First-principles data

formula  symmetry  case  functional  remark  result
Ir3 O8 W1  Cmmm, orthorhombic  neutral v_O center (site 1 of 3), calculated in a cell of 24 atoms  r2SCAN+rVV10  -  DOS within ~0.4 eV of E_F 0.425 states/eV per atom
MgCu2-type YFe₂  -  Lu_Y center, site fraction 1/8  DFT-PBE  -  DOS within ~0.4 eV of E_F 0.969 states/eV per atom; spin polarization near the Fermi level -22.44 %; net spin magnetization integrated over the cell 25.59 μ_B; highest spin magnetic moment among all atomic sites 1.929 μ_B
HfZrN2  P-6m2  O substituting for N, under -1.2% of biaxial strain in the (0001) plane, 12.5% O  DFT (r2SCAN)  -  DOS within ~0.4 eV of E_F 0.272 states/eV per atom
Heusler TiAlRu₂  Fm-3m, cubic  Mn_Ru center, site fraction 1/16  DFT-PBEsol  doubtful: the average over energy may be far from the value at the Fermi level itself, and can even change the other way  DOS within ~0.4 eV of E_F 0.643 states/eV per atom